First-principles data

compound & system & functional & result \\
\hline
gaseous ZrCl3(OMe)⁺ & doublet, cation of: trichloro(methoxo)zirconium & ωB97X-D3(BJ) & E$_{ZPE}$ 1.135 eV \\
gaseous Ge(SiH3)⁻ & triplet, anion of: (silyl)germanium & ωB97X-D3(BJ) & E$_{ZPE}$ 0.636 eV; lowest vibrational frequency in the harmonic approximation 325 cm⁻¹; largest harmonic wavenumber 2081 cm⁻¹ \\
gaseous CFBr⁺ & doublet, cation of: bromofluoromethylene & ωB97X-D3(BJ) & E$_{ZPE}$ 0.168 eV \\
gaseous RuCp(CO)2⁻ & singlet, anion of: dicarbonyl(cyclopentadienyl)ruthenium & ωB97X-D3(BJ) & E$_{ZPE}$ 2.736 eV \\
gaseous ReO3F & name: fluorotrioxorhenium & ωB97X-D3(BJ) & E$_{ZPE}$ 0.340 eV; lowest vibrational frequency in the harmonic approximation 247 cm⁻¹; largest harmonic wavenumber 1112 cm⁻¹ \\
gaseous AlH2(OSiH3)⁺ & doublet, cation of: dihydrido(siloxo)aluminium & ωB97X-D3(BJ) & E$_{ZPE}$ 1.094 eV; lowest vibrational frequency in the harmonic approximation 86 cm⁻¹; largest harmonic wavenumber 2333 cm⁻¹ \\
gaseous NbOBr2 & name: dibromooxoniobium & ωB97X-D3(BJ) & E$_{ZPE}$ 0.124 eV \\
gaseous SOCl2⁻ & doublet, anion of: thionyl chloride & ωB97X-D3(BJ) & E$_{ZPE}$ 0.139 eV \\